First-principles data

formula  case  theory  remark  bond dissociation enthalpy at 298 K [kJ/mol]
the gas-phase reaction Cu(thd) → Cu + thd  thd: 2,2,6,6-tetramethyl-3,5-heptanedionato  CCSD(T)//PBE0-D3(BJ)  not checked against measurements; the program warned about an electronic state  365.1
the gas-phase reaction SnCl3(OAc) → SnCl3 + OAc  -  CCSD(T)//PBE0-D3(BJ)  not checked against measurements; the program warned about an electronic state  362.5